Task: estimate the r²SCAN + SOC result for Na2Sn(PO4)2 (P-3).
Answer: VB spin splitting 0.00 meV, valence-band spin-splitting coefficient α 0.00 eV Å, conduction-band spin splitting Δc 0.00 meV and conduction-band spin-splitting coefficient α 0.00 eV Å

Task: estimate the r²SCAN + SOC result for C11H10AuCl4N (P-1).
Answer: VB spin splitting 0.00 meV, valence-band spin-splitting coefficient α 0.00 eV Å, conduction-band spin splitting Δc 0.00 meV and conduction-band spin-splitting coefficient α 0.00 eV Å